Computed values

Task: estimate the r²SCAN result for chlorine at the coincidence-lattice interface between the (001) faces of Mo and TiN (solute coverage 1 atom per 0.79 nm², 8:9 coincidence cell, 45° rotation, TiN strained -0.7% and -0.7%) (remark: not checked against measurements; an idealized interface, with no sites tried inside the TiN).
Answer: fracture-surface segregation energy of a solute from a substitutional site in bulk Mo to the TiN fracture surface, negative if bound -5.96 eV

Task: estimate the r²SCAN result for Re at the bcc Mo Σ5 (310)[001] symmetric tilt GB (solute coverage of one atom per 0.78 nm²) (remark: not checked against measurements).
Answer: free surface segregation energy E_seg (bulk Mo substitutional reference, most stable site on either fracture surface, exothermic negative) 0.00 eV